{"formula": "NbI2Br3", "sg": "C2/m", "xc": "r²SCAN+D4", "net magnetic moment [μB/atom]": 0.0}
{"formula": "FeCr3S6", "sg": "R-3", "xc": "PBE", "net magnetic moment [μB/atom]": 0.2}
{"formula": "Li2Ca3Sb4", "sg": "P21/c", "xc": "r²SCAN+rVV10", "net magnetic moment [μB/atom]": 0.0}
{"formula": "ZrNiBe2", "sg": "Cmcm", "xc": "r2SCAN", "net magnetic moment [μB/atom]": 0.0}
{"formula": "BaHf2VN5", "sg": "Immm", "xc": "r2SCAN", "net magnetic moment [μB/atom]": 0.0}
{"formula": "NaLa2CoO6", "sg": "P21/c", "xc": "PBE", "net magnetic moment [μB/atom]": 0.2}
{"formula": "Ca2MnO3Br", "sg": "Cmcm", "xc": "PBE", "net magnetic moment [μB/atom]": 0.0}
{"formula": "Zr4Ti2Zn9Al3", "sg": "R-3m", "xc": "PBE", "net magnetic moment [μB/atom]": 0.2}
{"formula": "KBiFe2O5", "sg": "P3", "xc": "r²SCAN+U", "remark": "the magnetic order is undecided", "net magnetic moment [μB/atom]": 0.0}
{"formula": "Mg2P2O7·2H2O", "sg": "P1", "xc": "r2SCAN", "net magnetic moment [μB/atom]": 0.0}
{"formula": "YPdBr6", "sg": "P-1", "xc": "r²SCAN+rVV10", "net magnetic moment [μB/atom]": 0.0}
{"formula": "NaYI2Br2", "sg": "P2/m", "xc": "PBE", "net magnetic moment [μB/atom]": 0.0}